DFT results

| crystal | functional | remark | Co-C distance in the transition state (breaking bond) [Å] | magnitude of the transition state's imaginary frequency (rigid slab) [cm-1] | net Bader charge on the adsorbate in the transition state [e] | zero-point correction to the forward barrier [eV] |
|---|---|---|---|---|---|---|
| Co(CH2CHCH2)(CO)3* → Co(CO)3* + CH2CHCH2* on Co(0001) | rev-vdW-DF2 | it probably has a faster way to split | 2.49 | 22 | -1.14 | -0.06 |